Simulation summary

## beta-Si3N4, phosphorus-phosphorus pair (P_Si–P_Si), charge -1, spin 1/2, about C1 symmetry, nucleus: N with 2 Si at 1.64 Å, 2.45 Å from the atom with the most spin
r²SCAN on HSE06 geometries results
remark: this charge is never the stable one
¹⁴N nuclear quadrupole coupling constant: -1.34 MHz
N↑ − N↓ in the atom's Voronoi cell: 0.104 electrons

## Si2N2O (Cmc21), Fe on Si's site, charge -1, spin 5/2, about C1 symmetry, nucleus: N with 2 Si at 1.67 to 1.68 Å and 1 Fe at 1.89 Å, 1.89 Å from the atom with the most spin
DD-PBE0 on HSE06 geometries results
remark: the sign means little, as η is near 1
¹⁴N nuclear quadrupole coupling constant: -1.18 MHz

## wurtzite AlN (P6_3mc), vacant nitrogen site, charge 0, spin 1/2, about Cs symmetry, nucleus: N with 4 Al at 1.88 to 1.89 Å, 3.74 Å from the atom with the most spin, mean of 2 alike
r²SCAN on HSE06 geometries results
¹⁴N nuclear quadrupole coupling constant: -0.16 MHz
N↑ − N↓ in the atom's Voronoi cell: 0.034 electrons

## wurtzite GaN (P6_3mc), vacancy-vacancy pair (Va_N–Va_Ga), charge +1, spin 1/2, about C1 symmetry, nucleus: N with 4 Ga at 1.95 Å, 2.98 Å from the atom with the most spin
r²SCAN on HSE06 geometries results
¹⁴N nuclear quadrupole coupling constant: -0.12 MHz
N↑ − N↓ in the atom's Voronoi cell: 0.041 electrons

## h-BN (P63/mmc), vacancy of B next to a vacancy of N, at the measured lattice, charge -1, spin 1/2, about C2v symmetry, nucleus: N with 2 B at 1.39 to 1.40 Å, with the most spin, mean of 2 alike
DD-PBE0 on HSE06 geometries results
remark: the sign means little, as η is near 1
¹⁴N nuclear quadrupole coupling constant: -0.86 MHz

## InGaZnO4 (P2/m), N on O's site next to a vacancy of In, Ga and Zn ordered in rows, charge 0, spin 1, on the In site with 6 O at a mean 2.19 Å and the O site with 1 Ga and 3 In at a mean 2.15 Å, about C1 symmetry, nucleus: N with 1 O at 1.23 Å, 1 Zn at 2.13 Å and 2 In at 2.36 to 2.45 Å, part of the defect and with the most spin
r²SCAN on HSE06 geometries results
¹⁴N nuclear quadrupole coupling constant: 1.79 MHz
N↑ − N↓ in the atom's Voronoi cell: 0.847 electrons

## monoclinic HfO2 (P21/c), F on O's site next to N on O's site, charge +1, spin 1/2, on the O site with 3 Hf at a mean 2.08 Å and the O site with 3 Hf at a mean 2.08 Å, about C1 symmetry, nucleus: N with 3 Hf at 2.10 to 2.18 Å, part of the defect and with the most spin
r²SCAN on HSE06 geometries results
remark: this charge is never the stable one
¹⁴N nuclear quadrupole coupling constant: 6.53 MHz
N↑ − N↓ in the atom's Voronoi cell: 0.826 electrons